r²SCAN with HSE06 band edges run on CsNO2 (cesium nitrite) (P3_121), potassium-for-cesium substitution finished: transition level above valence band (+1/0) = 1.45 eV, transition level below conduction band (+1/0) = 2.84 eV
r²SCAN+rVV10 with HSE06 band edges run on Ag2Ga2Te3Se (C2), gallium on the silver site (remark: further charges may be stable) finished: transition level above valence band (+2/+1) = 0.70 eV, transition level below conduction band (+2/+1) = 0.56 eV, transition level above valence band (+1/0) = 0.74 eV, transition level below conduction band (+1/0) = 0.52 eV
DFT-HSE06 run on (101) B2AsP surface (I-42d), terminated by half a layer of B, with As beneath, from the bulk band edges finished: ionization energy = 5.40 eV
PBE0 run on A-lanthanum(III) oxide, oxygen-germanium pair (O_{i}–Ge_{La}) (remark: the host may rearrange around O_i(+2)) finished: binding energy (positive if they attract) (Ge_La(+1) + O_i(+2) → Ge_La–O_i(+3)) = -0.03 eV
r²SCAN+rVV10 with HSE06 band edges run on ordered In0.875Ga0.125P (F-43m), phosphorus vacancy defect, site 16e at 0.88 0.88 0.88 finished: emission width at 300 K (hole capture at charge 0) = 0.29 eV
DFT-r2SCAN run on (103) CuSnIrS4 surface (Imma), terminated by 2 S, with Cu, SnIr2 and 2 S beneath, from the bulk band edges finished: ionization energy = 5.19 eV
DFT-HSE06 run on Cd3BeTe4 (P-43m), tellurium vacancy defect finished: transition level above valence band (+2/0) = 0.82 eV, transition level below conduction band (+2/0) = 1.27 eV, transition level above valence band (0/-2) = 1.88 eV, transition level below conduction band (0/-2) = 0.22 eV
DFT-HSE06 run on spinel zinc gallate, gallium on the zinc site finished: transition level above valence band (+1/0) = 4.37 eV, transition level below conduction band (+1/0) = 0.03 eV
DFT-r2SCAN run on TiMo2AlC2 (P63/mmc) finished: volume = 12.1 Å³ per atom
PBE0 run on cubic indium sesquioxide, tin-molybdenum pair (Sn_{In}–Mo_{In}) (remark: at or just beyond a band edge in HSE06) finished: transition level above valence band (+2/+1) = 3.06 eV, transition level below conduction band (+2/+1) = 0.24 eV
r²SCAN+rVV10 run on (001) AgCd2GaSe4 surface (I-42m), terminated by half a layer of Cd, with 2 Se beneath finished: outer atoms move out from slab middle (Cd) = -1.39 Å
DFT-r2SCAN run on MAX-phase Ti2AlN, Ru as a dilute alloying solute (remark: it replaces Al; with a chemical potential of -0.78 eV for the replaced atom) finished: heat of solution from its element = -0.30 eV
r²SCAN with HSE06 band edges run on SrGeTeO6 (P312), oxygen vacancy defect (remark: further charges may be stable) finished: unpaired electrons (charge +2) = 0.00, unpaired electrons (charge +1) = 1, unpaired electrons (charge 0) = 0.00
DFT-r2SCAN run on Ta2Se3 (P2_1/m), neutral tantalum vacancy defect, site 2e at 0.32 0.25 0.5, Ta-rich (remark: Another defect let the crystal relax to a form that is 5 meV per atom lower, so the crystal may be unstable, though in a metal so small a gain may come from the sampling of k-points) finished: unrelaxed formation energy = 1.67 eV, change of net moment = 0.0 μB
DFT-r2SCAN run on (101) stannite-type copper cadmium tin selenide surface, terminated by half a layer of Cd, with Se beneath finished: outer atoms move out from slab middle (Cd) = -1.32 Å
r²SCAN with HSE06 band edges run on GaAl7O12 (R-3), Cl on O's site, site 18f at 0.0 0.16 0.25 finished: unpaired electrons (charge +1) = 0.00, unpaired electrons (charge 0) = 1, unpaired electrons (charge -1) = 0.00